compound; case; theory; remark; solute binding energy at the most stable site relative to an interstitial site in bulk W, negative if bound [eV]
O at the Σ19 (116)[1-10] symmetric tilt grain boundary in bcc W; Γ = 1/0.62 atoms/nm²; DFT-r2SCAN; this method missed its lab check; -3.62